Calculated properties

adsorbed Zn(C2H5)2 on Mo(110) with preadsorbed (CH3)3CN at 2.9 per nm², simulation cell of 1.75 nm² in the surface plane
functional: rev-vdW-DF2
remark: an adsorbed state may be short-lived; only a state on top of the layer, and a chemisorbed one may have been missed; it may split as it lands
d(Zn–C) in the adsorbate: 1.95 Å
maximum C-C bond length within the adsorbate: 1.54 Å